Computed values

Q: What does HSE06 give for Cs2MgSiS4 (Fddd)?
A: The cell volume per atom is 32.8 Å³ per atom.

Task: estimate the HSEsol result for Ag15InAl16Te8S24 (P1).
Answer: cell volume per atom 22.9 Å³ per atom

Q: What does r²SCAN give for La3Al4 (Cmcm)?
A: The ΔEf is -0.41 eV per atom.

Q: What does r²SCAN give for K2MoTe2 (Cmce)?
A: The ΔEf is -0.75 eV per atom.